Simulation summary

Within RPBE, Al self-diffusion along the coincidence interface of Al(111) with N-terminated TiN(111) (periodic interface cell with 13:12 surface cells, 16.1° between the lattices, TiN strain -1.7% × -1.7%) (remark: the same calculation in r2SCAN missed its lab check; an idealized interface; may depend on the cell's width; the interface's composition is only metastable; the clean interface may be only metastable) is found to have a formation energy of the Al vacancy of -0.47 eV. Within r2SCAN+rVV10 on rescaled PBEsol geometries, the surface step with line direction [1-11] on the (110) plane of tungsten in Im-3m (non-reconstructed (5 4 -1) vicinal slab, 1 ML step height, 11.6 Å terrace width) (remark: such dipoles came out smaller than the few measured ones) is found to have a step dipole moment per period (positive if it lowers the work function) of 0.191 D. a free-standing (01-12) film of 8 cation layers cut from α (corundum, R-3c) Al2O3 (indexed on a 4.8 × 4.8 × 13.0 Å cell, with 1 HCl taken up on each face per 24 Å² cell) was studied in r2SCAN+rVV10 (remark: not checked against measurements), where its surface stress along the cell's 4.75 Å edge (positive if tensile) equals 0.25 N/m, its surface stress perpendicular to the cell's 4.75 Å edge (positive if tensile) equals 1.46 N/m and its magnitude of the shear surface stress along the cell's 4.75 Å edge equals 0.47 N/m. Within PBE0-D3(BJ) on r2SCAN+rVV10 geometries, one He atom in vitreous Si<sub>3</sub>N<sub>4</sub> (at the bottleneck of one simulation cell, within a ring of 5 Si and 5 N, centered 1.91 Å from the nearest atom of the unperturbed glass, shortest contact He···N 2.10 Å) (remark: not checked against measurements; a learned potential made the glass) is found to have a barrier to permeation (highest point of the easiest path through the glass, relative to the free gas) of 1.43 eV and a barrier to diffusion (highest point of the easiest path through the glass, relative to the lowest site) of 1.37 eV. the gas-phase dissociation NiF(dmamp) → NiF + dmamp (dmamp: 1-dimethylamino-2-methyl-2-propoxo) was studied in PBE0-D3(BJ)//ωB97X-D3(BJ) (remark: not checked against measurements), where its bond dissociation energy at 0 K equals 4.54 eV. Within detailed balance with unit sticking on optB88-vdW//rev-vdW-DF2, CH<sub>3</sub>C(CH<sub>2</sub>)CH<sub>3</sub> adsorbed on CsCl-type RuSi(110) with Ru/Si termination (remark: the same calculation in rev-vdW-DF2 missed its lab check on binding energies) is found to have a log10 of the desorption rate constant in s⁻¹ (200 °C) of 9.1, a log10 of the desorption rate constant in s⁻¹ (300 °C) of 10.5 and a log10 of the desorption rate constant in s⁻¹ (400 °C) of 11.4. An O atom (of a hydroxyl; neighbours Ga at 1.94 Å (which has 4 O), Zn at 2.19 Å (4 O), Zn at 2.21 Å (4 O); H at 0.989 Å; 0.99 Å from the defect) at interstitial H (charge +1; as a hydroxyl; nearest metals Ga at 2.4 Å, Ga at 2.6 Å, Zn at 2.7 Å, Zn at 2.9 Å and In at 3.2 Å) in low-density amorphous InGaZnO<sub>4</sub> (4.75 g/cm³) was studied in HSE06 ΔSCF on r2SCAN geometries (remark: a learned potential made the glass; without the cell's charged background, about 0.2 eV higher per unit of positive charge), where its core-level O 1s binding-energy shift (relative to its element's mean in the defect-free film) equals 1.70 eV. Within RPBE//r2SCAN+rVV10, the etch step (*O)SiF3 + HCl(g) → *OH + SiClF3(g) (HCl breaking the last Si-O back bond; once the site has reacted with 2 HF) on α-cristobalite SiO2(101) with 4.9 single silanols per nm² (1.63 nm² cell) (remark: not checked against measurements) is found to have an adsorption energy before reaction (negative if bound) of -0.18 eV, a reaction energy (from the separated reactants to the separated products) of -0.03 eV, a reaction energy (from the separated reactants to the separated products, at the best site found) of -0.06 eV, a reaction energy (from the separated reactants to the adsorbed products, before desorption) of 0.17 eV and a desorption energy of the gaseous product of -0.21 eV. Within HSE, a Ge dangling bond (backed by two Ge and one O) with added OH near the interface of SiO2 on Ge(001) (located in Ge, interface 1 at a distance of 0.6 Å) (remark: one site in one model; the site was built around H, so may be tight; a lower structure may be missing; not checked against measurements) is found to have a binding energy (positive if bound) relative to a free OH radical (charge 0 before and after) of 3.89 eV, a binding energy (positive if bound) relative to a free OH radical (Fermi level at the VBM of Ge) of 3.75 eV, a binding energy (positive if bound) relative to a free OH radical (Fermi level at mid-gap of Ge) of 3.59 eV and a binding energy (positive if bound) relative to a free OH radical (Fermi level at the CBM of Ge) of 3.25 eV. Within transition-state theory on HSE06-D3(BJ)//r2SCAN+rVV10, methylsilane adsorbed on bare Si0.5Ge0.5(100), with buckled dimers (p(2×2)) (1.22 nm² cell) (remark: not checked against measurements; one random arrangement of the alloy) is found to have a Arrhenius activation energy of molecular desorption (250 °C) of 0.65 eV, a log10 of the rate constant of molecular desorption in s⁻¹ (150 °C) of 7.9, a log10 of the rate constant of molecular desorption in s⁻¹ (250 °C) of 9.4, a log10 of the rate constant of molecular desorption in s⁻¹ (350 °C) of 10.4 and a log10 of the rate constant of molecular desorption in s⁻¹ (450 °C) of 11.1. Within HSE06 on r2SCAN+rVV10 geometries, polar orthorhombic (Pca21) ZrO<sub>2</sub> ((111) film, +2% biaxial strain, homogeneous switching via Pbcm with O crossing the cation planes) is found to have a theoretical band gap (at the transition state) of 5.4 eV. Benzoic acid adsorbed on Mo (110), bare (supercell area 1.12 nm², p<sub>gas</sub> = 10 Pa) was studied in transition-state theory on rev-vdW-DF2//r2SCAN+rVV10 (remark: this method missed its lab check on desorption), where its log10 of the equilibrium fractional coverage by the intact molecule, ignoring reactions (250 °C) equals 0.0. Within rev-vdW-DF2, CF2C(O)CHC(CF)O adsorbed on Cu(111) is found to have a shortest bond from adsorbate C to surface Cu of 1.99 Å, a shortest bond from adsorbate O to surface Cu of 1.99 Å, a longest O-C bond length within the adsorbate of 1.28 Å, a longest C-C bond length within the adsorbate of 1.51 Å and a longest C-F bond length within the adsorbate of 1.41 Å. The Fe<sub>Ga</sub>-V<sub>N</sub> associate in α-gallium nitride (charge +2, spin 2, about Cs symmetry, nucleus: Ga with 4 N at 1.94 to 1.96 Å, 3.09 Å from the atom with the most spin, mean of 2 alike) was studied in HSE (remark: the isotropic part lacks core polarization), where its isotropic ⁶⁹Ga hyperfine coupling a equals 7.89 MHz and its axial ⁶⁹Ga hyperfine coupling b (A∥ = a + 2b) equals 1.11 MHz. Within a collision-limit estimate on CCSD(T)//PBE0-D3(BJ), the gas-phase reaction Ti(nPr)Cl3 → TiCl3 + nPr (remark: not checked against measurements) is found to have a log10 of an upper bound on the high-pressure rate constant in s⁻¹ (200 °C) of -5.1, a log10 of an upper bound on the high-pressure rate constant in s⁻¹ (300 °C) of -0.8 and a log10 of an upper bound on the high-pressure rate constant in s⁻¹ (400 °C) of 2.2. gaseous WHCl2⁻ (quintet, anion of: dichlorohydridotungsten) was studied in ωB97M-V//ωB97X-D3(BJ) (remark: the triplet is spin-contaminated, so the true gap may differ much), where its electronic energy of the triplet relative to the quintet equals 0.44 eV.